Simulation summary

PET-OMat-S (machine-learned potential) gives Al2AsP [P-4m2] an enthalpy of mixing ΔH_mix from the F-43m end members AlP and AlAs of 6.682 meV atom⁻¹.